DFT results

crystal, method, remark, "surface migration energy by the hopping mechanism, easiest direction [eV]"
"Mo adatom on Mo(110), ε_biax = −3%", r2SCAN+rVV10, not checked against measurements, 0.587